Simulation summary

According to r²SCAN, interstitial sulfur in W in Pm-3n (p(S2) = 1 bar, compound formation neglected) (remark: not checked against measurements) has a log₁₀ solubility of S (S/host atomic ratio) at 100 °C of -51.9, a log₁₀ solubility of S (S/host atomic ratio) at 400 °C of -31.2 and a log₁₀ solubility of S (S/host atomic ratio) at 800 °C of -21.5. At the RPBE on rescaled r²SCAN geometries level, interstitial sulfur in Al2Pt in Fm-3m (host Pt forced off its site and replaced there by S, exposed to 1 bar S2 gas, compound formation suppressed) (remark: not checked against measurements; the lowest interstitial has a host atom off its site, which may take a high barrier to reach; in the undisturbed crystal it would dissolve less, bind to vacancies much more strongly and perhaps move faster) shows a log₁₀ solubility of S (S/host atomic ratio) at 800 °C of -2.4.